Calculated properties

The Zr_{Hf}-H_{i} associate in baddeleyite-type HfO2 (charge +1, C1 symmetry, local vibrational mode: the highest of 2, mainly a stretch of O-H) was studied in PBEsol at r2SCAN's lattice, where its harmonic wavenumber equals 3251 cm^-1.